{"compound": "m-hafnium(IV) oxide", "system": "Cd on the Hf site, μ_tot(q = +1) = 1 μB, μ_tot(q = 0) = 0 μB", "method": "DFT-r2SCAN", "remark": "the same atoms are lower as another defect; this method missed its lab check", "transition level ε(+1/0) measured from the VBM [eV]": 0.06, "transition level ε(+1/0) measured down from the CBM [eV]": 4.52}
{"compound": "Cu_Sn point defect in suspended monolayer 1T-SnS2", "method": "r2SCAN+rVV10 + spin-orbit coupling", "remark": "such values missed their lab check", "transition level ε(0/-1) measured from the VBM [eV]": 1.08, "transition level ε(0/-1) measured down from the CBM [eV]": 0.88, "CTL (0/-1) w.r.t. vacuum [eV]": -6.03, "transition level ε(-1/-2) measured from the VBM [eV]": 2.44, "transition level ε(-1/-2) measured down from the CBM [eV]": -0.49, "CTL (-1/-2) w.r.t. vacuum [eV]": -4.67}
{"compound": "cubic boron monoarsenide", "space_group": "#216", "system": "W interstitial defect", "method": "DD-RSH-CAM", "remark": "a lower state may be missing; spin-orbit coupling matters here, and is left out; less sure for a partly filled d or f shell; a charge may not be stable; this method missed its lab check", "transition level ε(+2/+1) measured from the VBM [eV]": 0.10, "transition level ε(+2/+1) measured down from the CBM [eV]": 1.69}
{"compound": "monoclinic As2Se3", "space_group": "P21/c", "system": "Cl on Se's site, on the 4e site with 2 As neighbours at a mean 2.41 Å", "method": "DD-RSH-CAM", "remark": "this method missed its lab check", "transition level ε(+1/0) measured from the VBM [eV]": 1.15, "transition level ε(+1/0) measured down from the CBM [eV]": 1.04, "transition level ε(0/-1) measured from the VBM [eV]": 1.71, "transition level ε(0/-1) measured down from the CBM [eV]": 0.48}
{"compound": "Zr on N's site in free-standing monolayer ZrNCl (β)", "method": "r2SCAN+rVV10 + spin-orbit coupling", "remark": "an unsure charge correction; such values missed their lab check", "transition level ε(-1/-2) measured from the VBM [eV]": 3.01, "transition level ε(-1/-2) measured down from the CBM [eV]": -0.81, "CTL (-1/-2) w.r.t. vacuum [eV]": -3.94}
{"compound": "4H-SiC", "space_group": "P63mc", "system": "interstitial Ir, net spin 1 μB at charge +2 and 0 μB at charge +1, in a metastable form at charge +2", "method": "DFT-r2SCAN", "remark": "one charge is never the lowest (negative U); this method missed its lab check", "transition level ε(+2/+1) measured from the VBM [eV]": 0.01, "transition level ε(+2/+1) measured down from the CBM [eV]": 2.60}
{"compound": "Ni on Pd's site in free-standing monolayer PdSe2 (pentagonal)", "method": "rev-vdW-DF2", "remark": "such values missed their lab check", "transition level ε(0/-1) measured from the VBM [eV]": 1.76, "transition level ε(0/-1) measured down from the CBM [eV]": -0.37, "CTL (0/-1) w.r.t. vacuum [eV]": -3.84}
{"compound": "sinoite (disilicon dinitride oxide)", "system": "O vacancy, μ_tot(q = 0) = 0 μB, μ_tot(q = -1) = 1 μB", "method": "DFT-r2SCAN", "remark": "this method missed its lab check", "transition level ε(0/-1) measured from the VBM [eV]": 5.02, "transition level ε(0/-1) measured down from the CBM [eV]": 0.61}
{"compound": "As-for-S substitution in a freestanding 2H-phase MoS2 monolayer", "method": "dielectric-dependent range-separated hybrid r2SCAN", "remark": "such values missed their lab check", "transition level ε(+1/0) measured from the VBM [eV]": 0.12, "transition level ε(+1/0) measured down from the CBM [eV]": 2.64, "CTL (+1/0) w.r.t. vacuum [eV]": -6.54, "transition level ε(0/-1) measured from the VBM [eV]": 0.98, "transition level ε(0/-1) measured down from the CBM [eV]": 1.77, "CTL (0/-1) w.r.t. vacuum [eV]": -5.68}
{"compound": "Bi on Cl's site in free-standing monolayer BiOCl", "method": "r2SCAN+rVV10", "remark": "such values missed their lab check", "transition level ε(+2/+1) measured from the VBM [eV]": 1.32, "transition level ε(+2/+1) measured down from the CBM [eV]": 1.87, "CTL (+2/+1) w.r.t. vacuum [eV]": -6.39, "transition level ε(+1/0) measured from the VBM [eV]": 1.88, "transition level ε(+1/0) measured down from the CBM [eV]": 1.31, "CTL (+1/0) w.r.t. vacuum [eV]": -5.83}
{"compound": "Fe-for-Mo substitution in a freestanding 2H-phase MoSe2 monolayer", "method": "rev-vdW-DF2", "remark": "such values missed their lab check", "transition level ε(0/-1) measured from the VBM [eV]": 1.22, "transition level ε(0/-1) measured down from the CBM [eV]": 0.28, "CTL (0/-1) w.r.t. vacuum [eV]": -4.32, "transition level ε(-1/-2) measured from the VBM [eV]": 2.22, "transition level ε(-1/-2) measured down from the CBM [eV]": -0.72, "CTL (-1/-2) w.r.t. vacuum [eV]": -3.32}
{"compound": "freestanding buckled arsenene monolayer with one adsorbed Pt atom", "method": "rev-vdW-DF2", "remark": "depends on the cell's size; such values missed their lab check", "transition level ε(-1/-2) measured from the VBM [eV]": 2.20, "transition level ε(-1/-2) measured down from the CBM [eV]": -0.64, "CTL (-1/-2) w.r.t. vacuum [eV]": -3.29}